Compound, Symmetry, System, Theory, Result
GdLuO3, Pnma, -, PBE+U, largest spin moment on one atom 6.840 μB
W3MoSe6Te2, Pmm2, +2% axial strain in the [001] direction, PBE+D3(BJ), longest distance from W to its first shell of neighbours 2.727 Å; mean transverse strain -0.354 %
Mg3Cd4HgSe8, Pm, -2% (010) biaxial strain, revPBE+D3, electron effective mass 0.12 electron masses
barium indium tantalate, P4/mmm, "(110) biaxial strain, ε∥ = -1.5%, ε⊥ = 0", PET-OMat-S (machine-learned potential), "energy relative to the unstrained cell 6.709 meV/atom; mean in-plane stress, positive in tension -4.998 GPa"